Calculated properties

We ran ωB97M-V//r2SCAN+rVV10 on the reaction Al(OH)3* → Al vacancy + Al(OH)3(g) at a top Al atom (originally bonded to 6 F) on alpha-AlF3 (01-12), 6-fold coordinated site (surface area of 1.92 nm² per cell) (remark: not checked against measurements; a state may be metastable) and found that its energy change on desorption of the etch product is 6.61 eV.
When the reaction Zr(OCH3)2* + 2 F* → ZrF2(OCH3)2(g) at the added Zr atom (originally bonded to 6 F) on β-ZrF4(100) with one added ZrF4 unit (1.54 nm² cell) is calculated with ωB97M-V//r2SCAN+rVV10 (remark: not checked against measurements), the energy change on desorption of the etch product is 2.69 eV.
We ran HSE06-D3(BJ)//r2SCAN+rVV10 on the reaction Hf(THF)2* + 4 F* → Hf vacancy + HfF4(THF)2(g) at a top Hf atom (originally bonded to 6 F; already out on the surface, 6.3 Å from its lattice site) on fluorinated monoclinic HfO2(-111) surface at a F coverage of 18.3 nm⁻² (rebuilt surface geometry, in-plane cell area 1.31 nm²) (remark: not checked against measurements; the surface has many rebuilt forms, and lower ones may exist; the surface is metastable, as it has a lower form) and found that its energy change on desorption of the etch product is 3.83 eV.